{"formula": "Cu2BeSnTe4", "sg": "I-4", "xc": "r2SCAN meta-GGA", "Te rms vibrational amplitude per axis at 0 K [pm]": 3.9, "Te rms vibrational amplitude per axis at 300 K [pm]": 9.9}
{"formula": "InVO4-III", "xc": "r2SCAN meta-GGA", "O rms vibrational amplitude per axis at 0 K [pm]": 5.9, "O rms vibrational amplitude per axis at 300 K [pm]": 9.5, "V rms vibrational amplitude per axis at 0 K [pm]": 3.8, "V rms vibrational amplitude per axis at 300 K [pm]": 7.3, "In rms vibrational amplitude per axis at 0 K [pm]": 3.5, "In rms vibrational amplitude per axis at 300 K [pm]": 7.8}
{"formula": "BaSi6N8", "sg": "Imm2", "xc": "r2SCAN meta-GGA", "N rms vibrational amplitude per axis at 0 K [pm]": 5.1, "N rms vibrational amplitude per axis at 300 K [pm]": 6.6, "Si rms vibrational amplitude per axis at 0 K [pm]": 3.9, "Si rms vibrational amplitude per axis at 300 K [pm]": 5.3, "Ba rms vibrational amplitude per axis at 0 K [pm]": 3.8, "Ba rms vibrational amplitude per axis at 300 K [pm]": 8.7}
{"formula": "TiSn3O8", "sg": "Immm", "xc": "r2SCAN meta-GGA", "O rms vibrational amplitude per axis at 0 K [pm]": 5.3, "O rms vibrational amplitude per axis at 300 K [pm]": 7.2, "Ti rms vibrational amplitude per axis at 0 K [pm]": 3.8, "Ti rms vibrational amplitude per axis at 300 K [pm]": 6.2, "Sn rms vibrational amplitude per axis at 0 K [pm]": 2.9, "Sn rms vibrational amplitude per axis at 300 K [pm]": 5.4}